r2SCAN+rVV10 run on a-SiO2 with an OH site density of 4.1 sites/nm², reaction O-H* + Ta(NMe2)5 → O-Ta(NMe2)4* + HNMe2 (Ta(NMe2)5 = pentakis(dimethylamido)tantalum) at a full inhibitor layer of (dimethylamino)trimethylsilane (bound by SiMe3(NMe2) + H* → SiC3H9* + C2H7N; 2.8 per nm²), A = 1.45 nm² per cell (remark: not checked against measurements; a higher saddle may lie on the way; one patch of a glass that a learned potential made; the slab has a lower form) finished: transition-state energy relative to the separated reactants = 2.43 eV, reaction barrier from the adsorbed state = 3.09 eV, transition-state destabilization by the inhibitor (positive if raised), inhibited minus uninhibited surface at their respective best sites = 3.65 eV